Compound & Space group & Case & Functional & Remark & Result \\
\hline
BrFeN$_3$O$_3$ & P6$_3$mc & - & r²SCAN+rVV10 & doubtful & hole eff. mass (directional harmonic avg.) 4.776 m_0 \\
Cs$_3$I$_2$ORb & Immm & - & AM05 & - & lowest optical-branch frequency at the BZ center (negative for an imaginary mode) 32.55 cm⁻¹ \\
Cr$_2$HfIn & P4/mmm & - & AM05 & not the ground state & cell volume per atom 16.5 A^3/atom \\
Bi$_2$In$_6$PSb$_3$ & Cm & - & HSE06 & - & calculated E$_g$ 0.00 eV \\
C6I6 & P21/c & -1.5% biaxial strain in the (001) plane & LDA & - & hole eff. mass (directional harmonic avg.) 1.627 m_0 \\
CoGaO$_6$Sr & P312 & constrained to the SrIrGaO$_6$ lattice & PBEsol+DMFT & - & largest long-lived d-shell local moment in the paramagnetic state 1.741 μ_B; highest instantaneous on-site magnetic moment of the d electrons 2.333 μ_B \\
GeO$_5$Sc$_2$ & C2/c & uniaxial strain ε = +2% along [010] & rigid-ion Morse (force field) & - & strain energy per atom 2.892 meV per atom; stress along the uniaxial loading direction (positive for tension) 3.618 GPa \\
AuCd$_2$Zn$_3$ & R$\bar{3}$m & - & OFR2 & - & density of states within about 0.2 eV of the Fermi energy 0.260 states/eV per atom \\
Mo$_2$NbO$_6$ & P4$_2$/mnm & - & r²SCAN+rVV10 & - & density of states within about 0.4 eV of the Fermi energy 0.341 states/eV per atom \\
BiS$_4$Sb & P$\bar{1}$ & - & r²SCAN+D3(BJ) & - & calculated E$_g$ 1.10 eV \\
LuYTl6 & P4/mmm & - & r²SCAN & - & cell volume per atom 26.2 A^3/atom \\
TiPdGe & F-43m & - & HSE06 & - & calculated minimum direct band gap 2.011 eV \\